DFT results

1. tetragonal Mo₂B [I4/mcm, No. 140]: hybrid DFT (HSE06) DOS near E_F (about ±0.4 eV) 0.481 states/eV per atom
2. orthorhombic BiNiRhSrSb [Pma2, No. 28], 2/2 SL: mBEEF DOS near E_F (about ±0.4 eV) 0.590 states/eV per atom
3. tetragonal WNi₂Fe [P4/mmm, No. 123]: HSE12s DOS near E_F (about ±0.4 eV) 0.555 states/eV per atom
4. LiPdCu6 [P4/mmm], 1 + 1 superlattice: DFT-LDA DOS near E_F (about ±0.4 eV) 0.278 states/eV per atom